{"formula": "FeGa2S4", "sg": "P-42m", "xc": "DFT-r2SCAN", "remark": "not the ground state; without LO-TO splitting", "highest Γ-point phonon frequency [1/cm]": 350}
{"formula": "Ta6IrPd", "sg": "I4/mmm", "xc": "DFT-r2SCAN", "atomic volume [Å³/atom]": 17.1}
{"formula": "Ta2WTi3", "sg": "Amm2", "xc": "DFT-PBEsol", "lowest q = 0 optical phonon frequency ν_opt (minus sign if imaginary) [1/cm]": 76.41, "electron-phonon mass enhancement parameter λ": 1.048, "electron MFP at 300 K [nm]": 1.841}
{"formula": "ZrPd2", "sg": "Fddd", "xc": "WC", "density of states N(E) averaged over approximately EF ± 0.2 eV [states/eV per atom]": 0.372}